At the DFT-r2SCAN level, the titanium molybdenum boride TiMo3B4 (Amm2, #38) (remark: +0.30 eV on another face) shows a r2SCAN adsorption energy difference (H2O minus NH3) of 0.099 eV.